First-principles data

Compound, Space group, Case, Functional, Result, experimental value
ordered Sn0.25Si0.75, R3m, -, GFN1-xTB (tight binding), lowest optical phonon at the zone centre (negative if imaginary) 57.66 cm⁻¹, -
niobium titanium oxide (Nb3TiO8), C222, -, PBEsol, density 5.446 g/cm³; mean distance to the nearest neighbour 1.981 Å; lattice constant a 5.618 Å; lattice constant b 8.779 Å; lattice constant c 5.620 Å; mean distance from the Ti site to its 6 nearest neighbours 2.000 Å, -
ordered Hf0.25Zr0.75Si0.5Ge0.5, Pm, -, PBE, energy of formation -0.83 eV/atom, -
Sn4SSe3, Pm, -, r2SCAN+rVV10, mean distance from the Sn site to its 3 nearest neighbours 2.737 Å, -
CuMoP2S6, C2, -, LDA, volume 18.1 Å³/atom, -
PtCu, Cmmm, on the lattice of NiCu, PBE, density of states within about 0.2 eV of the Fermi level 0.334 states/eV per atom; mean Fermi velocity 9.010 10⁵ m/s, -
chalcopyrite ZnSiP2, I-42d, -, PBEsol, lowest optical phonon at the zone centre (negative if imaginary) 101.6 cm⁻¹, -
In4GaNAs4, I-4m2, -, PBE, volume 25.5 Å³/atom, -
alpha-BiB3O6, C2, +1.5% biaxial strain in the (100) plane, PBE, mean electron mass 0.97 m_e, -
hafnium aluminum nitride (HfAlN), P31m, -, LDA, calculated band gap 0.00 eV, -
NiAg3 intermetallic, Pm-3m, on the lattice of PtAg3, AM05, largest spin moment on one atom 0.000 μB, -
SbTaO4, Cmmm, -, PBE0, calculated band gap 2.46 eV, SbTaO4 (phase not stated): band gap 3.7 eV (powder)